When cubic TiAg [Pm-3m] is calculated with GW (G₀W₀@PBEsol), the electronic DOS in a window of about ±0.2 eV centered on the Fermi energy is 0.910 states/eV per atom and the spin polarization around the Fermi energy is 9.40 %.
We ran HSE06 on monoclinic Ti2HfMoC4 [P2/m] (using the Ti2WMoC4 cell parameters) and found that its electronic DOS in a window of about ±0.2 eV centered on the Fermi energy is 0.286 states/eV per atom.
When monoclinic Ta2TiGeSi5 [C2] is calculated with PBEsol, the electronic DOS in a window of about ±0.2 eV centered on the Fermi energy is 0.247 states/eV per atom, the shear modulus (VRH average) is 140.5 GPa, the polycrystalline Young's modulus (Hill) is 333.8 GPa, the ν_H is 0.188, the longitudinal sound velocity v_l (polycrystalline) is 6.764 km s⁻¹ and the aggregate shear-wave velocity V_S is 4.194 km s⁻¹.
In experiments on FePt3 (Pm-3m), the ordered moment is 3.3 μB (for Fe). We ran HSE06 on L12 FePt3 [Pm-3m] (remark: not the ground state) and found that its electronic DOS in a window of about ±0.2 eV centered on the Fermi energy is 0.335 states/eV per atom, its spin polarization around the Fermi energy is -22.31 % and its largest local spin magnetic moment μ_spin is 3.852 μ_B.
We ran r2SCAN on tetragonal NbCoSi2 [P4/nmm] and found that its electronic DOS in a window of about ±0.2 eV centered on the Fermi energy is 0.447 states/eV per atom.
We ran HSE06 on cubic MgIrRhAl [F-43m] and found that its electronic DOS in a window of about ±0.2 eV centered on the Fermi energy is 0.198 states/eV per atom, its Fermi velocity averaged over the Fermi surface is 12.19 10⁵ m/s, its shear modulus (VRH average) is 113.2 GPa, its polycrystalline Young's modulus (Hill) is 283.9 GPa, its C11 is 346.5 GPa and its C12 is 115.9 GPa.
When tetragonal NbPd3Zn2 [P4/mmm] is calculated with r2SCAN, the electronic DOS in a window of about ±0.2 eV centered on the Fermi energy is 0.378 states/eV per atom, the direction-averaged Drude plasma frequency is 5.248 eV, the Drude ħω_p (ab-plane component) is 5.400 eV, the c-axis Drude plasma frequency is 4.930 eV, the bulk resistivity × MFP, directional mean is 11.92 10⁻¹⁶ Ω m² and the basal-plane ρλ is 11.08 10⁻¹⁶ Ω m².
When Al3BP3Sb [P3m1] is calculated with r2SCAN, the electronic DOS in a window of about ±0.2 eV centered on the Fermi energy is 0.133 states/eV per atom.
When tetragonal Y2SiTe [P4/mmm] is calculated with PBEsol+SOC, the electronic DOS in a window of about ±0.2 eV centered on the Fermi energy is 0.270 states/eV per atom and the Fermi velocity averaged over the Fermi surface is 4.841 10⁵ m/s.
We ran LDA (VWN) on A15 V3Ir (+3% uniaxial deformation along [001]) and found that its electronic DOS in a window of about ±0.2 eV centered on the Fermi energy is 0.715 states/eV per atom.
When tetragonal ScHfZr2N [P4/mmm] is calculated with r2SCAN, the electronic DOS in a window of about ±0.2 eV centered on the Fermi energy is 0.882 states/eV per atom, the direction-averaged Drude plasma frequency is 3.243 eV, the Drude ħω_p (ab-plane component) is 3.391 eV, the c-axis Drude plasma frequency is 2.924 eV, the bulk resistivity × MFP, directional mean is 14.51 10⁻¹⁶ Ω m² and the basal-plane ρλ is 13.06 10⁻¹⁶ Ω m².
When YbPdAg4 [F-43m] (on the lattice of YbPdCu4) is calculated with HSE06 (remark: doubtful), the electronic DOS in a window of about ±0.2 eV centered on the Fermi energy is 0.187 states/eV per atom.
When Ag2Sb [Fm-3m] is calculated with HSEsol, the electronic DOS in a window of about ±0.2 eV centered on the Fermi energy is 0.329 states/eV per atom and the Fermi velocity averaged over the Fermi surface is 10.78 10⁵ m/s.
When CaAuSb [P63mc] is calculated with HSE06, the electronic DOS in a window of about ±0.2 eV centered on the Fermi energy is 0.010 states/eV per atom.
We ran HSE06 on tetragonal MoRh [P4/mmm] and found that its electronic DOS in a window of about ±0.2 eV centered on the Fermi energy is 0.393 states/eV per atom and its Fermi velocity averaged over the Fermi surface is 9.151 10⁵ m/s.
We ran r2SCAN on tetragonal Y3Au2Ga [P4/mmm] (+0.75% uniaxial deformation along [100]) and found that its electronic DOS in a window of about ±0.2 eV centered on the Fermi energy is 0.523 states/eV per atom, its E_strained − E_unstrained is 0.427 meV/atom and its uniaxial normal stress (compression negative) is 0.546 GPa.